Relaxed structures from a DFT study of an Al vacancy near the interface of Al2O3 on Al0.25Ga0.75N(0001)

They can include metastable forms and reference structures, such as a clean host or a free molecule. Learned potentials proposed many of the starting structures, and made any amorphous part.

A periodic cell (Al70Ga56H4N75O79, charge +1), relaxed in r2SCAN:
284
Lattice="11.4785 0 0 -0.4415 11.47 0 -0.3357 -0.4538 23.5157" pbc="T T T"
N 3.505 0.901 0.006
N 5.59 3.19 0.047
N 2.545 4.006 0.098
N 10.964 4.8 0.1
N 7.865 5.505 0.087
N 0.807 10.101 0.066
N 0.365 1.688 0.194
N 8.743 2.406 0.161
N 4.72 6.303 0.221
N 6.93 8.597 0.191
N 6.549 0.171 0.316
N 1.745 7.091 0.28
N 10.054 7.849 0.328
N 3.956 9.341 0.262
N 9.122 10.925 0.331
Al 5.189 1.465 0.714
Ga 2.191 2.191 0.698
Ga 10.492 3.019 0.74
Ga 7.371 3.729 0.685
Ga 2.572 10.636 0.745
Ga 4.328 4.476 0.758
Ga 1.232 5.258 0.781
Ga 9.593 6.004 0.804
Ga 6.554 6.768 0.78
Al 3.495 7.585 0.844
Ga 0.364 8.361 0.845
Ga 10.962 11.347 0.798
Al 8.296 0.727 0.875
Ga 8.677 9.094 0.892
Al 5.677 9.844 0.853
N 5.186 1.403 2.665
N 2.162 2.181 2.684
N 10.527 2.979 2.703
N 7.413 3.733 2.691
N 4.325 4.497 2.724
N 1.249 5.309 2.748
N 6.535 6.805 2.743
N 3.406 7.567 2.737
N 5.672 9.9 2.748
N 2.561 10.679 2.723
N 8.25 0.69 2.76
N 9.627 6.02 2.768
N 0.404 8.315 2.799
N 8.735 9.095 2.817
N 10.958 11.38 2.755
Al 6.513 0.192 3.328
Al 3.456 0.951 3.304
Ga 0.379 1.713 3.332
Ga 8.749 2.482 3.343
Ga 5.652 3.205 3.304
Ga 2.557 3.984 3.325
Ga 7.847 5.51 3.35
Ga 4.765 6.29 3.337
Ga 3.881 9.37 3.327
Ga 10.962 4.753 3.37
Al 1.691 7.046 3.358
Ga 10.077 7.811 3.37
Ga 6.963 8.584 3.397
Ga 0.818 10.123 3.381
Ga 9.168 10.896 3.375
N 6.532 0.184 5.239
N 3.425 0.923 5.224
N 0.332 1.737 5.307
N 8.801 2.477 5.313
N 5.664 3.229 5.271
N 2.557 3.982 5.287
N 10.937 4.709 5.341
N 7.828 5.553 5.314
N 4.809 6.323 5.305
N 1.674 7.032 5.268
N 10.048 7.844 5.337
N 3.853 9.39 5.296
N 9.179 10.842 5.342
N 7.004 8.569 5.36
N 0.842 10.135 5.362
Ga 11.383 -0.056 5.906
Ga 8.296 0.688 5.914
Ga 5.191 1.45 5.872
Ga 2.12 2.201 5.925
Al 10.517 2.964 5.944
Ga 7.437 3.741 5.904
Ga 4.333 4.516 5.871
Ga 1.231 5.247 5.938
Ga 9.62 6.029 5.918
Al 6.544 6.81 5.902
Ga 3.438 7.574 5.888
Ga 0.358 8.311 5.901
Al 8.748 9.089 5.928
Ga 5.651 9.871 5.891
Al 2.589 10.669 5.858
N 5.187 1.473 7.827
N 4.282 4.511 7.814
N 6.546 6.813 7.797
N 8.77 9.099 7.835
N 2.613 10.671 7.783
N -0.048 -0.033 7.905
N 8.3 0.697 7.885
N 2.086 2.234 7.921
N 10.519 2.894 7.867
N 7.474 3.707 7.863
N 1.257 5.216 7.916
N 9.644 6.025 7.87
N 3.426 7.619 7.86
N 0.376 8.322 7.9
N 5.582 9.872 7.864
Ga 0.838 10.132 8.234
Ga 5.659 3.271 8.416
Ga 4.773 6.302 8.407
Ga 6.972 8.619 8.436
Al 3.848 9.373 8.355
Ga 6.505 0.203 8.47
Al 0.366 1.7 8.539
Al 8.764 2.442 8.466
Al 2.594 3.984 8.475
Ga 10.915 4.713 8.511
Ga 7.862 5.529 8.467
Ga 1.685 7.016 8.517
Ga 10.072 7.799 8.525
Ga 9.206 10.882 8.502
Ga 3.448 0.988 8.555
N 5.626 3.31 10.339
N 4.768 6.295 10.331
N 6.373 0.216 10.418
N 8.786 2.427 10.357
N 2.681 3.975 10.382
N 7.825 5.547 10.414
N 6.896 8.733 10.371
N 3.572 9.351 10.358
N 2.466 10.226 10.434
N 9.285 10.876 10.447
N 0.402 1.648 10.492
N 10.858 4.655 10.482
N 1.667 6.899 10.487
N 10.1 7.776 10.475
N 1.261 9.865 10.624
Ga 5.005 1.561 10.922
Ga 7.416 3.712 10.928
Ga 1.215 5.087 10.935
Ga 2.247 2.177 11.045
Al 4.401 4.566 10.996
Ga 6.508 6.87 10.958
Ga 3.419 7.48 11.017
Ga 8.753 9.117 11.023
Al 5.541 9.951 10.969
Ga 8.248 0.667 11.062
Al 10.471 2.89 11.065
Ga -0.007 -0.135 11.235
Ga 9.544 5.996 11.203
Ga 0.385 8.109 11.244
H 8.213 0.508 12.584
O 4.784 2.002 12.742
O 7.327 3.366 12.744
O 6.592 7.331 12.717
O 5.26 9.849 12.678
O 4.716 4.751 12.761
O 1.11 4.866 12.762
O 3.832 7.443 12.795
O 9.064 8.941 12.826
O 1.957 2.319 12.945
O 10.407 2.89 12.875
O -0.144 10.593 12.894
O 9.001 6.102 13.015
O 0.255 7.793 13.094
O 3.095 -0.149 13.225
Al 0.595 3.328 13.648
Al 5.638 3.351 13.633
Al 8.146 7.634 13.574
Al 5.311 8.239 13.704
Al 8.721 2.856 13.777
Al 3.965 5.994 13.829
Al 0.827 6.267 13.82
Al 4.18 10.688 13.818
Al 3.397 1.776 13.943
Al 10.567 9.157 13.992
Al 1.563 -0.249 14.267
O 8.582 1.256 14.577
O -0.406 5.441 14.688
O 2.394 6.112 14.681
O 6.937 8.549 14.742
O 5.33 0.492 14.818
O 4.158 3.346 14.838
Al 9.319 5.71 14.83
O 0.283 0.876 14.863
O 5.096 6.748 14.91
O 4.256 9.281 14.861
O 9.561 7.634 14.995
O 6.699 2.913 15.066
O 9.032 3.949 15.07
O 0.685 9.69 15.142
O 9.431 10.208 15.087
Al 10.063 0.468 15.224
O 2.806 0.856 15.407
Al 6.919 1.093 15.425
O 0.821 3.356 15.389
O 7.513 5.852 15.509
Al 7.969 9.544 15.832
Al 6.493 7.223 16.021
Al 7.486 4.133 16.183
Al -0.134 4.726 16.339
O 7.164 11 16.352
Al 4.337 0.803 16.468
Al 0.566 1.894 16.499
Al 2.32 6.342 16.453
Al 4.308 3.828 16.566
Al 4.004 9.028 16.561
O 10.287 1.274 16.739
O 2.475 8.108 16.704
O 9.706 5.705 16.847
Al 0.963 9.139 16.794
Al 9.616 7.483 16.94
O 6.073 1.335 17.035
O 0.728 6.096 16.969
O 7.95 8.175 16.981
O 5.91 4.419 17.201
O 5.28 7.934 17.217
O 3.805 2.329 17.321
O 3.271 5.123 17.292
O 10.781 8.787 17.312
O 3.923 10.645 17.318
O -0.228 3.394 17.545
O 8.466 3.691 17.673
Al 7.112 0.286 17.905
Al 9.601 2.37 17.929
O 1.376 1.281 17.981
O 1.556 9.81 18.379
O 8.465 1.076 18.606
Al 9.082 5.229 18.567
O 9.72 7.128 18.888
Al 5.06 7.578 18.946
Al 3.424 2.301 19.03
Al 5.919 4.563 19.013
Al 10.256 9.189 19.006
Al 1.484 -0.07 19.096
O 5.878 10.707 19.085
Al 2.922 5.241 19.239
O 8.656 10.008 19.201
Al 4.065 10.559 19.217
O -0.657 10.895 19.239
Al 0.288 3.308 19.309
O 2.139 3.586 19.269
O 4.661 5.909 19.307
O 3.731 8.719 19.271
O 1.697 6.572 19.376
O 3.392 0.529 19.477
O 10.508 2.057 19.48
O 10.651 4.826 19.509
Al 1.936 8.372 19.542
Al 9.817 0.379 19.552
O 4.909 3.209 19.615
O 7.532 5.134 19.58
Al -0.173 6.564 19.684
Al 7.085 9.613 19.725
O 6.487 8.012 19.808
O 0.119 8.421 19.966
O 1.579 -0.333 21.03
O 0.537 3.483 21.215
O 3.048 5.059 21.184
O 3.984 10.528 21.193
O 9.284 0.52 21.29
O 6.727 1.965 21.27
O 3.417 2.214 21.371
O 2.043 8.597 21.363
Al 3.184 0.374 21.532
Al 5.281 2.879 21.473
O 8.928 3.771 21.477
O 5.813 4.704 21.493
Al 7.598 5.058 21.52
O 10.828 6.284 21.458
O 7.22 9.68 21.5
O 8.023 6.849 21.612
O 4.821 7.564 21.609
O 10.014 9.195 21.623
Al 0.466 9.528 21.62
Al 2.235 3.566 21.717
Al 10.596 4.458 21.675
Al 8.353 2.036 21.774
Al 6.624 7.992 21.751
Al 4.472 5.821 21.864
Al 3.669 8.924 21.905
Al 9.639 7.455 22.01
Al 8.739 10.392 22.022
H 0.02 1.21 22.687
H 6.246 -0.301 22.805
H 1.376 6.666 22.774

A periodic cell (Al70Ga56H4N75O79, charge +1), relaxed in r2SCAN:
284
Lattice="11.4785 0 0 -0.4415 11.47 0 -0.3357 -0.4538 23.5157" pbc="T T T"
N 3.503 0.901 0.004
N 5.588 3.187 0.045
N 2.545 4.003 0.1
N 10.963 4.798 0.096
N 7.865 5.502 0.083
N 0.806 10.097 0.06
N 0.367 1.687 0.194
N 8.743 2.405 0.159
N 4.718 6.301 0.219
N 6.927 8.594 0.185
N 6.545 0.171 0.315
N 1.744 7.087 0.271
N 10.051 7.846 0.328
N 3.95 9.336 0.256
N 9.119 10.922 0.326
Al 5.184 1.463 0.718
Ga 2.191 2.188 0.707
Ga 10.492 3.018 0.738
Ga 7.372 3.727 0.683
Ga 2.57 10.635 0.744
Ga 4.326 4.476 0.758
Ga 1.229 5.258 0.78
Ga 9.592 6.001 0.804
Ga 6.552 6.765 0.777
Al 3.491 7.581 0.844
Ga 0.363 8.356 0.839
Al 5.673 9.84 0.847
Ga 10.96 11.344 0.79
Al 8.296 0.725 0.87
Ga 8.675 9.092 0.891
N 5.177 1.398 2.673
N 2.163 2.174 2.699
N 10.525 2.977 2.699
N 7.408 3.73 2.686
N 4.322 4.494 2.721
N 1.248 5.308 2.744
N 6.532 6.799 2.734
N 3.402 7.563 2.733
N 5.668 9.895 2.738
N 2.558 10.677 2.718
N 10.954 11.377 2.739
N 8.252 0.688 2.751
N 9.625 6.015 2.765
N 0.401 8.309 2.784
N 8.733 9.092 2.811
Al 6.516 0.185 3.313
Al 3.45 0.935 3.323
Ga 0.368 1.702 3.327
Ga 8.746 2.479 3.338
Ga 5.649 3.204 3.299
Ga 2.554 3.988 3.321
Ga 7.844 5.507 3.346
Ga 4.762 6.287 3.336
Ga 3.877 9.366 3.325
Ga 10.962 4.751 3.369
Al 1.685 7.048 3.362
Ga 10.079 7.809 3.369
Ga 6.961 8.579 3.387
Ga 0.809 10.116 3.368
Ga 9.17 10.892 3.373
N 6.542 0.179 5.217
N 3.415 0.893 5.278
N 0.316 1.724 5.299
N 8.796 2.479 5.306
N 5.659 3.226 5.269
N 2.552 3.992 5.288
N 10.941 4.707 5.339
N 7.823 5.548 5.308
N 4.807 6.312 5.298
N 1.665 7.039 5.267
N 10.046 7.839 5.328
N 7 8.559 5.341
N 3.849 9.382 5.284
N 0.824 10.123 5.321
N 9.182 10.838 5.334
Ga 5.223 1.44 5.839
Ga -0.081 -0.084 5.934
Ga 8.304 0.682 5.903
Ga 2.086 2.219 5.878
Al 10.512 2.962 5.935
Ga 7.434 3.741 5.9
Ga 4.331 4.515 5.877
Ga 1.227 5.266 5.945
Ga 9.618 6.028 5.907
Al 6.538 6.807 5.898
Ga 3.438 7.57 5.89
Ga 0.351 8.333 5.928
Al 8.742 9.082 5.911
Ga 5.65 9.866 5.878
Al 2.543 10.593 5.881
N 5.201 1.453 7.83
N 4.28 4.493 7.827
N 6.538 6.808 7.792
N 3.438 7.609 7.835
N 8.764 9.091 7.809
N 5.606 9.885 7.817
N 2.546 10.58 7.82
N -0.053 -0.038 7.896
N 8.3 0.708 7.87
N 2.074 2.233 7.915
N 10.518 2.904 7.856
N 7.457 3.701 7.862
N 1.265 5.229 7.936
N 9.633 6.011 7.856
N 0.356 8.332 7.893
Ga 3.419 0.917 8.123
Al 8.764 2.448 8.45
Ga 5.65 3.257 8.418
Ga 4.763 6.305 8.419
Ga 6.969 8.621 8.427
Al 3.887 9.356 8.443
Ga 6.53 0.173 8.47
Al 0.34 1.687 8.528
Al 2.591 3.981 8.474
Ga 10.917 4.72 8.501
Ga 7.853 5.531 8.453
Ga 1.694 7.071 8.495
Ga 10.064 7.791 8.494
Ga 9.202 10.873 8.467
Ga 0.767 10.104 8.612
N 8.789 2.456 10.34
N 4.765 6.262 10.341
N 3.996 9.328 10.262
N 6.507 0.188 10.445
N 5.629 3.295 10.354
N 2.664 3.982 10.398
N 7.827 5.548 10.405
N 10.063 7.739 10.446
N 6.97 8.701 10.363
N 9.262 10.856 10.412
N 0.34 1.648 10.488
N 10.888 4.678 10.478
N 1.7 7.073 10.481
N 3.377 0.734 10.575
Ga 7.446 3.748 10.922
Ga 1.224 5.247 10.897
Ga 6.503 6.875 10.943
N 2.589 11.171 10.92
Al 4.397 4.567 11.02
Ga 3.516 7.655 10.971
Ga 8.757 9.095 11
Al 5.597 9.884 10.979
Ga 8.373 0.655 11.056
Ga 5.474 1.593 11.138
Al 10.451 2.912 11.065
Ga -0.383 11.136 11.076
Ga 1.918 2.428 11.209
Ga 9.544 5.992 11.191
Ga 0.301 8.209 11.185
H 8.336 0.628 12.587
O 7.279 3.312 12.727
O 1.159 4.96 12.713
O 6.612 7.337 12.709
O 5.355 9.92 12.728
O 4.74 2.027 12.762
O 4.703 4.758 12.786
O 3.881 7.507 12.776
O 9.087 8.932 12.812
O 10.375 2.961 12.875
O -0.104 10.583 12.86
O 1.876 2.414 13.048
O 9.004 6.079 13.008
O 0.235 7.822 13.054
O 3.103 -0.105 13.315
Al 8.169 7.626 13.562
Al 5.603 3.377 13.681
Al 0.483 3.551 13.725
Al 5.35 8.277 13.699
Al 8.695 2.835 13.767
Al 3.975 6.065 13.796
Al 0.833 6.329 13.804
Al 4.215 10.706 13.842
Al 3.337 1.812 14.009
Al 10.579 9.164 13.964
Al 1.531 -0.266 14.266
O 8.566 1.254 14.608
O -0.37 5.295 14.584
O 2.407 6.162 14.65
O 6.97 8.542 14.741
O 5.318 0.524 14.848
Al 9.335 5.678 14.814
O 0.271 0.839 14.894
O 4.135 3.34 14.867
O 5.109 6.765 14.908
O 4.285 9.298 14.875
O 9.622 7.585 14.976
O 6.681 2.924 15.078
O 9.01 3.931 15.057
O 0.687 9.666 15.132
O 9.43 10.196 15.084
Al 10.053 0.46 15.247
O 0.845 3.348 15.435
O 2.771 0.89 15.471
Al 6.91 1.102 15.455
O 7.525 5.847 15.513
Al 7.972 9.547 15.843
Al 6.508 7.223 16.017
Al 7.482 4.137 16.189
Al -0.111 4.719 16.35
Al 2.343 6.374 16.422
O 7.157 10.995 16.37
Al 4.329 0.82 16.499
Al 0.591 1.867 16.503
Al 4.294 3.839 16.59
Al 4.028 9.044 16.571
O 2.501 8.127 16.707
O 10.293 1.278 16.756
O 9.742 5.678 16.806
O 0.714 6.171 16.831
Al 0.97 9.13 16.788
Al 9.65 7.465 16.912
O 7.984 8.16 16.965
O 6.077 1.346 17.062
O 5.902 4.429 17.208
O 5.303 7.943 17.22
O 3.246 5.138 17.285
O 10.786 8.789 17.306
O 3.93 10.656 17.333
O 3.807 2.343 17.355
O -0.226 3.407 17.565
O 8.469 3.699 17.672
Al 7.111 0.288 17.925
Al 9.606 2.378 17.938
O 1.37 1.299 18.021
O 1.55 9.811 18.376
O 8.466 1.082 18.612
Al 9.092 5.23 18.564
O 9.726 7.094 18.855
Al 5.061 7.577 18.945
Al 5.922 4.566 19.022
Al 10.258 9.201 18.989
Al 1.486 -0.071 19.108
Al 3.43 2.306 19.068
O 5.88 10.704 19.1
Al 2.914 5.25 19.239
O 8.655 10.003 19.189
Al 4.067 10.557 19.23
O -0.658 10.899 19.24
Al 0.297 3.294 19.318
O 2.144 3.596 19.278
O 4.654 5.908 19.3
O 1.673 6.57 19.336
O 3.728 8.715 19.267
O 3.395 0.525 19.487
O 10.502 2.06 19.493
O 10.655 4.822 19.521
Al 1.928 8.371 19.529
Al 9.817 0.383 19.554
O 4.92 3.21 19.629
O 7.537 5.134 19.579
Al -0.186 6.564 19.696
Al 7.089 9.605 19.726
O 6.489 8.006 19.807
O 0.106 8.418 19.957
O 1.578 -0.34 21.031
O 0.538 3.476 21.22
O 3.037 5.073 21.185
O 3.98 10.521 21.197
O 9.282 0.515 21.289
O 6.728 1.959 21.273
O 2.036 8.585 21.349
O 3.411 2.216 21.359
Al 3.182 0.371 21.536
Al 5.288 2.88 21.481
O 8.926 3.768 21.476
O 5.813 4.708 21.491
Al 7.6 5.058 21.522
O 10.825 6.286 21.462
O 7.222 9.675 21.497
O 8.024 6.849 21.608
O 4.819 7.562 21.603
O 10.013 9.192 21.622
Al 0.461 9.523 21.62
Al 2.233 3.571 21.721
Al 10.595 4.454 21.671
Al 8.355 2.034 21.773
Al 6.622 7.989 21.751
Al 4.469 5.822 21.866
Al 3.661 8.916 21.903
Al 9.635 7.455 22.016
Al 8.738 10.388 22.021
H 0.029 1.217 22.687
H 6.239 -0.295 22.804
H 1.378 6.66 22.766

A periodic cell (Al70Ga56H4N75O79, charge +1), relaxed in r2SCAN:
284
Lattice="11.4785 0 0 -0.4415 11.47 0 -0.3357 -0.4538 23.5157" pbc="T T T"
N 3.496 0.894 0.017
N 5.588 3.187 0.035
N 2.536 4.004 0.114
N 10.957 4.8 0.103
N 7.857 5.5 0.07
N 0.804 10.104 0.067
N 0.359 1.688 0.195
N 8.732 2.404 0.152
N 4.723 6.298 0.18
N 6.931 8.599 0.188
N 6.543 0.173 0.303
N 1.741 7.092 0.269
N 10.054 7.851 0.328
N 3.955 9.343 0.256
N 9.12 10.927 0.332
Al 5.182 1.467 0.71
Ga 2.185 2.189 0.706
Ga 10.481 3.018 0.732
Ga 7.359 3.726 0.676
Ga 4.328 4.478 0.743
Ga 2.569 10.632 0.749
Ga 1.226 5.261 0.779
Ga 9.584 6.005 0.795
Ga 6.544 6.767 0.764
Al 3.497 7.579 0.819
Ga 0.364 8.363 0.842
Al 5.675 9.846 0.844
Ga 10.959 11.348 0.801
Al 8.287 0.727 0.866
Ga 8.674 9.095 0.888
N 8.239 0.694 2.746
N 5.173 1.405 2.652
N 2.15 2.183 2.686
N 10.513 2.985 2.692
N 7.397 3.738 2.675
N 4.315 4.501 2.706
N 1.237 5.315 2.736
N 6.522 6.805 2.722
N 3.399 7.565 2.712
N 5.665 9.903 2.73
N 2.549 10.677 2.724
N 9.611 6.023 2.752
N 0.395 8.322 2.796
N 8.724 9.099 2.809
N 10.948 11.381 2.76
Al 6.499 0.195 3.311
Al 3.447 0.951 3.3
Ga 0.364 1.722 3.321
Ga 8.731 2.489 3.326
Ga 5.637 3.207 3.293
Ga 2.548 3.994 3.312
Ga 7.83 5.512 3.337
Ga 4.754 6.289 3.327
Al 1.687 7.049 3.341
Ga 3.878 9.365 3.309
Ga 10.951 4.762 3.356
Ga 10.063 7.811 3.353
Ga 6.948 8.583 3.379
Ga 0.81 10.125 3.383
Ga 9.15 10.9 3.362
N 6.515 0.188 5.21
N 3.411 0.922 5.216
N 1.662 7.037 5.243
N 0.305 1.753 5.295
N 8.775 2.492 5.288
N 5.641 3.231 5.253
N 2.539 3.999 5.269
N 10.924 4.729 5.322
N 7.806 5.558 5.295
N 4.792 6.324 5.287
N 10.025 7.843 5.313
N 6.987 8.567 5.332
N 3.851 9.386 5.264
N 9.152 10.85 5.332
N 0.824 10.141 5.393
Al 2.607 10.659 5.844
Ga 11.346 -0.031 5.868
Ga 8.261 0.707 5.889
Ga 5.184 1.449 5.866
Ga 2.109 2.217 5.897
Al 10.485 2.993 5.912
Ga 7.406 3.751 5.891
Ga 4.318 4.52 5.865
Ga 1.218 5.264 5.934
Ga 9.592 6.032 5.905
Al 6.523 6.815 5.89
Ga 3.424 7.582 5.88
Ga 0.332 8.283 5.871
Al 8.722 9.085 5.899
Ga 5.643 9.876 5.881
N 5.169 1.456 7.806
N 10.473 2.945 7.822
N 7.432 3.718 7.842
N 4.265 4.507 7.806
N 6.523 6.819 7.78
N 3.402 7.62 7.822
N 8.747 9.092 7.798
N 5.592 9.884 7.825
N 2.613 10.633 7.772
N -0.082 -0.013 7.925
N 8.266 0.73 7.852
N 2.06 2.257 7.864
N 1.237 5.256 7.918
N 9.607 6.035 7.854
N 0.337 8.32 7.88
Ga 0.825 10.129 8
Al 0.335 1.778 8.437
Al 8.729 2.473 8.441
Ga 5.625 3.244 8.412
Ga 4.74 6.316 8.391
Ga 6.947 8.62 8.434
Al 3.87 9.354 8.443
Ga 9.119 10.878 8.418
Ga 6.48 0.197 8.482
Ga 3.412 0.956 8.493
Al 2.569 3.998 8.452
Ga 10.896 4.753 8.499
Ga 7.824 5.532 8.456
Ga 1.683 7.067 8.535
Ga 10.038 7.803 8.511
N 8.755 2.476 10.331
N 5.613 3.278 10.337
N 4.747 6.278 10.297
N 4.001 9.213 10.269
N 3.414 1.073 10.38
N 0.291 1.788 10.382
N 2.627 4.025 10.36
N 7.793 5.537 10.407
N 6.962 8.695 10.369
N 9.148 10.88 10.371
N 6.445 0.196 10.456
N 10.855 4.723 10.48
N 1.647 7.059 10.525
N 10.044 7.752 10.458
Ga 11.311 0.022 10.781
Ga 7.376 3.725 10.944
Ga 1.215 5.199 10.931
Ga 6.469 6.861 10.937
Ga 8.227 0.711 11.048
Ga 5.121 1.526 11.018
Ga 2.101 2.252 11.011
Al 10.413 2.979 11.036
Al 4.381 4.561 10.954
Ga 8.747 9.1 11.03
Al 5.575 9.884 10.983
Ga 3.478 7.577 11.066
Ga 9.498 5.996 11.193
Ga 0.259 8.113 11.347
N 0.295 10.051 11.657
H 8.367 0.624 12.572
O 4.81 4.748 12.645
O 6.573 7.292 12.705
O 5.328 9.792 12.722
O 7.326 3.34 12.768
O 1.156 4.874 12.754
O 3.827 7.299 12.85
O 9.095 8.889 12.844
O 4.754 2.042 12.869
O 1.871 2.286 12.912
O 10.399 2.913 12.852
O -0.052 10.365 12.94
O 8.994 6.084 13.027
O 0.212 7.711 13.19
O 2.652 11.184 13.277
Al 0.565 3.38 13.642
Al 8.102 7.599 13.553
Al 3.279 1.499 13.686
Al 5.639 3.445 13.676
Al 5.257 8.132 13.71
Al 8.741 2.82 13.76
Al 4.251 10.601 13.839
Al 0.874 6.224 13.873
Al 4.032 5.76 13.974
Al 10.542 8.945 14.118
Al 1.22 11.134 14.482
O 8.609 1.236 14.606
O -0.397 5.337 14.666
O 5.382 0.414 14.835
Al 9.322 5.666 14.83
O 2.399 6.101 14.752
O 6.973 8.509 14.752
O 0.31 0.745 14.881
O 4.343 4.104 14.881
O 4.233 9.222 14.887
O 5.123 6.754 14.951
O 9.617 7.574 15.044
O 6.639 2.883 15.126
O 9.011 3.905 15.072
O 9.466 10.144 15.105
O 0.739 9.608 15.234
Al 10.073 0.408 15.257
O 2.854 0.899 15.353
Al 6.945 1.075 15.437
O 0.815 3.294 15.38
O 7.536 5.828 15.512
Al 7.982 9.502 15.847
Al 6.508 7.197 16.038
Al 7.494 4.114 16.212
Al -0.128 4.697 16.349
Al 4.402 0.815 16.429
O 7.224 10.982 16.37
Al 0.586 1.877 16.504
Al 2.326 6.336 16.5
Al 4.409 4.011 16.625
Al 4.023 9.008 16.592
O 10.333 1.245 16.751
O 2.505 8.08 16.797
O 9.719 5.659 16.859
Al 0.989 9.069 16.882
O 0.716 6.087 16.966
Al 9.633 7.437 16.986
O 7.976 8.145 17.003
O 6.102 1.295 17.056
O 3.869 2.416 17.168
O 5.99 4.5 17.313
O 5.31 7.934 17.252
O 10.794 8.755 17.349
O 3.917 10.653 17.306
O 3.294 5.185 17.404
O -0.198 3.368 17.555
O 8.495 3.657 17.69
Al 7.151 0.261 17.919
O 1.495 1.272 17.942
Al 9.635 2.347 17.935
O 1.579 9.8 18.424
O 8.5 1.062 18.612
Al 9.09 5.195 18.586
Al 3.363 2.294 18.858
O 9.728 7.095 18.902
Al 5.075 7.58 18.975
Al 10.272 9.193 19.026
Al 1.518 -0.069 19.106
Al 5.925 4.567 19.129
O 5.894 10.688 19.084
O 2.124 3.574 19.245
O 8.677 10.005 19.221
Al 4.074 10.574 19.216
O -0.63 10.903 19.213
Al 0.292 3.324 19.334
Al 2.928 5.23 19.283
O 3.75 8.728 19.297
O 4.667 5.928 19.411
O 1.695 6.564 19.404
O 3.412 0.559 19.457
O 10.556 2.033 19.48
O 10.663 4.812 19.521
Al 9.842 0.37 19.566
O 4.836 3.2 19.581
O 7.57 5.118 19.618
Al 1.957 8.36 19.573
Al -0.168 6.555 19.703
Al 7.101 9.6 19.732
O 6.515 7.999 19.82
O 0.125 8.416 19.985
O 1.591 -0.326 21.026
O 6.718 1.965 21.236
O 0.546 3.482 21.227
O 3.037 5.037 21.195
O 3.985 10.549 21.19
O 9.291 0.521 21.293
O 3.421 2.205 21.438
Al 5.247 2.846 21.449
O 5.82 4.675 21.435
O 2.052 8.603 21.379
Al 3.188 0.389 21.549
O 8.94 3.752 21.483
Al 7.614 5.049 21.535
O 10.827 6.275 21.468
O 7.223 9.684 21.505
O 8.03 6.848 21.624
O 4.832 7.579 21.613
O 10.018 9.2 21.621
Al 0.474 9.533 21.629
Al 2.239 3.544 21.744
Al 10.601 4.449 21.69
Al 8.34 2.03 21.768
Al 4.483 5.821 21.812
Al 6.634 7.994 21.759
Al 3.683 8.94 21.904
Al 9.644 7.457 22.012
Al 8.741 10.393 22.027
H 0.016 1.208 22.688
H 6.238 -0.295 22.793
H 1.363 6.664 22.764
